{"formula": "TlInCr₂O₈·2H₂O", "sg": "C2/m", "xc": "r2SCAN", "electron mass (along b) [m_e]": 5.3, "electron mass (at 2° from a) [m_e]": 8.0, "electron mass (at 2° from the normal to the ab plane) [m_e]": 11}
{"formula": "YPaN₂Te", "sg": "I4mm", "xc": "r2SCAN", "electron mass (in the ab plane) [m_e]": 3.1, "electron mass (along c) [m_e]": 1.7}
{"formula": "K₃Sc₃NpTe₈", "sg": "R-3m", "xc": "r²SCAN+rVV10", "electron mass (in the ab plane) [m_e]": 2.4}
{"formula": "C₁₂H₁₅NO₈S", "sg": "P2₁", "xc": "r²SCAN+rVV10", "electron mass (along b) [m_e]": 22}
{"formula": "LiCd₂AlTe₄", "sg": "I-4", "xc": "r²SCAN+rVV10", "electron mass (in the ab plane) [m_e]": 0.17, "electron mass (along c) [m_e]": 0.21}
{"formula": "CsKTe", "sg": "P4/nmm", "xc": "r²SCAN+rVV10", "electron mass (in the ab plane) [m_e]": 0.30, "electron mass (along c) [m_e]": 0.26}
{"formula": "C8H11N5", "sg": "P-1", "xc": "r²SCAN+rVV10", "electron mass (at 18° from [10−1]) [m_e]": 10, "electron mass (at 6° from [101]) [m_e]": 24}
{"formula": "Rb₄U₃O₈(AsO₄)₂", "sg": "P2₁/m", "xc": "r2SCAN", "electron mass (along c) [m_e]": 29}
{"formula": "RbK₂Al₃F₁₂", "sg": "R-3m", "xc": "r2SCAN", "electron mass (in the ab plane) [m_e]": 0.56, "electron mass (along c) [m_e]": 0.61}
{"formula": "CaLaGa3S7", "sg": "P21", "xc": "r2SCAN", "electron mass (at 10° from a) [m_e]": 0.68, "electron mass (along b) [m_e]": 0.81, "electron mass (at 10° from the normal to the ab plane) [m_e]": 1.0}
{"formula": "C₈H₉N₃O₃", "sg": "P2₁", "xc": "r²SCAN+rVV10", "electron mass (along a) [m_e]": 5.5, "electron mass (along b) [m_e]": 14, "electron mass (normal to the ab plane) [m_e]": 48}
{"formula": "NaLi₂NpO₄", "sg": "Cm", "xc": "r2SCAN", "electron mass (along b) [m_e]": 2.0, "electron mass (at 2° from c) [m_e]": 14}
{"formula": "KLiMgO₂", "sg": "C2/m", "xc": "r2SCAN", "electron mass (at 14° from the normal to the ab plane) [m_e]": 0.46, "electron mass (at 14° from a) [m_e]": 0.47, "electron mass (along b) [m_e]": 0.48}
{"formula": "LuOBr", "sg": "R-3m", "xc": "r²SCAN+rVV10", "electron mass (in the ab plane) [m_e]": 0.89}
{"formula": "Ca(ClO₄)₂·4H₂O", "sg": "P-1", "xc": "r²SCAN+rVV10", "electron mass (at 19° from the normal to the bc plane) [m_e]": 0.57, "electron mass (at 16° from b) [m_e]": 0.59, "electron mass (at 9° from the normal to the ab plane) [m_e]": 0.62}
{"formula": "Ca₅GeBi₂", "sg": "Pnma", "xc": "r²SCAN+rVV10", "electron mass (along b) [m_e]": 0.47, "electron mass (along a) [m_e]": 0.81, "electron mass (along c) [m_e]": 1.5}